GGA-PBEsol predicts that intermetallic Ti2CuAl2 (R3m) (-1% [0001] uniaxial strain) has a near-Fermi-level density of states (DOS, window half-width ≈ 0.2 eV) of 0.773 states/eV per atom, a strain energy per atom of 1.013 meV/atom and a uniaxial normal stress (compression negative) of -2.154 GPa.